Computed values

- interstitial H near SiO$_{2}$-covered polar faces of Al$_{0.25}$Ga$_{0.75}$N, 1.5 Å into the amorphous SiO2 from interface 1, the metal face, (0001), of Al0.25Ga0.75N against SiO2, bonded to 1 O at charge +1, bonded to 1 Ga at charge -1: HISS (remark: one site in one model; a metastable level in HSE06; the H stays a proton, with its electrons on the stack's own atoms; the same calculation in HSE06 missed its lab check) +1/0 trap level above the Al$_{0.25}$Ga$_{0.75}$N valence band edge 3.87 eV, 0/-1 trap level above the Al$_{0.25}$Ga$_{0.75}$N valence band edge 2.06 eV
- Al vacancy near the Si$_{3}$N$_{4}$/Al$_{0.25}$Ga$_{0.75}$N interface, polar faces of Al$_{0.25}$Ga$_{0.75}$N, 5.8 Å into the Al0.25Ga0.75N from interface 1, the metal face, (0001), of Al0.25Ga0.75N against Si3N4, at a site bonded to 4 N: HISS (remark: one site in one model; not converged with the cell's size; the same calculation in HSE06 missed its lab check) -2/-3 trap level above the Al$_{0.25}$Ga$_{0.75}$N valence band edge 2.68 eV